Computed values

Crystal, Space group, Functional, Y 4d partial density of states at the Fermi level per eV per Y atom, Sc 3d partial density of states at the Fermi level per eV per Sc atom, Zr 4d partial density of states at the Fermi level per eV per Zr atom, O 2p partial density of states at the Fermi level per eV per O atom
Y2ScZrO, P4/mmm, r2SCAN, 0.58, 0.84, 0.91, 0.040